{"compound": "TaOsSb", "system": "(110) film, about 13 Å thick (on the ordered crystal's own axes), with As for the outermost Sb", "method": "r2SCAN meta-GGA", "N(E) within ~0.2 eV of EF [states/eV per atom]": 0.223}
{"compound": "Al3PtY3Ge2", "space_group": "No. 189", "system": "(10-10) surface plane, 12.0 Å film", "method": "r²SCAN+D3(BJ)+SOC", "surface energy σ [J/m^2]": 1.3}